Calculated properties

r2SCAN+rVV10 gives the (11-22) surface of Zr2O in P312 a work function Φ of 3.55 eV.
r2SCAN predicts that Zr8MgY7N16 in #2 has a mean atomic volume of 13.0 Å³ per atom.